DFT results

| crystal | system | theory | remark | work of adhesion (between the lower Ru and the upper Ni2Al3) [J/m²] |
|---|---|---|---|---|
| the hcp Ru(0001) / D513 Ni2Al3(11-20) junction | listed from the bottom up, matched at 11:2 surface cells, strained by up to 2.3%, each crystal's close-packed rows turned from the last one's by 2° | GGA-PBEsol | the same calculation in r2SCAN missed its lab check; an idealized interface | 4.19 |